Computed values

Task: estimate the HSE06 + one-dimensional multiphonon theory result for the H<sub>i</sub>-S<sub>O</sub> associate in low quartz (silicon(IV) oxide) (net magnetization 1 μB (q = 0), 0 μB (q = -1), metastable geometry for q = -1) (remark: one charge is never the lowest (negative U); one vibration describes it poorly; near or past the s-wave limit, so it only shows fast capture; such values missed their lab check badly, and real capture can be far faster).
Answer: direct multiphonon electron capture cross-section at 300 K, charge state 0 1.1e-13 cm², direct multiphonon electron capture cross-section at 150 K, charge state 0 1.4e-13 cm², direct multiphonon electron capture cross-section at 450 K, charge state 0 9.2e-14 cm², electron capture coefficient C<sub>n</sub> at 300 K by direct multiphonon capture, initial charge state 0 1.8e-06 cm³/s and activation energy of the electron capture cross-section near 300 K, charge state 0 -0.01 eV

Q: What does r2SCAN + one-dimensional multiphonon theory with HSE06 coupling give for a P<sub>O</sub> center in β-gallium sesquioxide (C2/m) (3-fold Ga-coordinated O site, mean distance 1.91 Å, total magnetic moment 0 μB for q = +1 and 1 μB for q = 0, metastable configuration for q = +1) (remark: a lower electronic state was found; one charge is never the lowest (negative U); one vibration describes it poorly; from an extrapolated curve; other routes probably dominate; such values missed their lab check badly, and real capture can be far faster)?
A: The direct multiphonon electron capture cross-section at 300 K, charge state +1 is 1.7e-21 cm².

Task: estimate the HSE06 + one-dimensional multiphonon theory result for the C<sub>i</sub>-Mg<sub>Si</sub> associate in 4H-carborundum (P6<sub>3</sub>mc) (Si site with quasi-cubic stacking, spin magnetic moments of 0 μB in the +2 charge state and 1 μB in the +1 charge state, with the +2 state in a metastable atomic configuration) (remark: it has rearranged away from the named sites; the same atoms are lower as another defect; such values missed their lab check badly, and real capture can be far faster).
Answer: direct multiphonon-emission cross section for valence-band hole capture at 300 K, q = +1 2.1e-17 cm², direct multiphonon-emission cross section for valence-band hole capture at 150 K, q = +1 3.9e-18 cm², direct multiphonon-emission cross section for valence-band hole capture at 450 K, q = +1 4.2e-17 cm², direct multiphonon hole capture coefficient at 300 K for the defect in charge state +1 1.9e-10 cm³/s and thermal activation energy of σ<sub>p</sub> near 300 K, hole capture by the defect in charge state +1 0.05 eV

Q: What does HISS + one-dimensional multiphonon theory with HSE06 coupling give for the O<sub>N</sub>-Li<sub>Ga</sub> associate in gallium mononitride (total magnetization (μB): 1 for q = 0, 0 for q = -1) (remark: from an extrapolated curve; near or past the s-wave limit, so it only shows fast capture; such values missed their lab check badly, and real capture can be far faster)?
A: The direct multiphonon-emission cross section for valence-band hole capture at 300 K, q = -1 is 1.9e-14 cm².

Q: What does r2SCAN + one-dimensional multiphonon theory with HSE06 coupling give for a Ta<sub>i</sub> center in alpha-aluminum(III) oxide (R-3c) (net magnetization 0 μB (q = +3), 1 μB (q = +2), metastable geometry for q = +2) (remark: one charge is never the lowest (negative U); it has rearranged away from the named sites; from an extrapolated curve; other routes probably dominate; such values missed their lab check badly, and real capture can be far faster)?
A: The direct multiphonon electron capture cross-section at 300 K, charge state +3 is 1.3e-16 cm².

Q: What does HSE06 + one-dimensional multiphonon theory give for the H<sub>i</sub>-W<sub>Hf</sub> associate in monoclinic hafnium(IV) oxide (net magnetization 2 μB (q = -1), 1 μB (q = -2), metastable geometry for q = -2) (remark: from an extrapolated curve; such values missed their lab check badly, and real capture can be far faster)?
A: The direct multiphonon electron capture cross-section at 300 K, charge state -1 is 1.7e-20 cm², the direct multiphonon electron capture cross-section at 150 K, charge state -1 is 3e-23 cm², the direct multiphonon electron capture cross-section at 450 K, charge state -1 is 2.3e-19 cm², the electron capture coefficient C<sub>n</sub> at 300 K by direct multiphonon capture, initial charge state -1 is 1.5e-13 cm³/s and the activation energy of the electron capture cross-section near 300 K, charge state -1 is 0.19 eV.

Task: estimate the r2SCAN + one-dimensional multiphonon theory with HSE06 coupling result for Ag on Zr's site in monoclinic ZrO2 (P21/c) (net spin 1 μB at charge +2 and 0 μB at charge +1, in a metastable form at charge +1) (remark: the same atoms are lower as another defect; one charge would lose its carrier to a band; the host also self-traps holes; from an extrapolated curve; such values missed their lab check badly, and real capture can be far faster).
Answer: direct multiphonon-emission cross section for valence-band hole capture at 300 K, q = +1 4.7e-24 cm²

Q: What does r2SCAN + one-dimensional multiphonon theory with HSE06 coupling give for the C<sub>i</sub>-In<sub>Si</sub> associate in elemental silicon (total magnetization (μB): 1 for q = 0, 0 for q = -1) (remark: from an extrapolated curve; other routes probably dominate; such values missed their lab check badly, and real capture can be far faster)?
A: The direct multiphonon-emission cross section for valence-band hole capture at 300 K, q = -1 is 2.1e-18 cm².